Calculated properties

We ran rev-vdW-DF2 on the reaction Ir(cod)(Cp)* → Ir(cod)* + (Cp)* on Ir(111) (cod: 1,5-cyclooctadiene) (remark: the saddle is mainly another motion than the bond's breaking) and found that its Ir–C distance in the transition state, breaking bond is 2.24 Å, its imaginary frequency of the transition state (magnitude, rigid slab) is 68 cm-1, its Q_ads^TS (Bader, net) is 0.40 e and its ZPE correction to the forward barrier is -0.03 eV.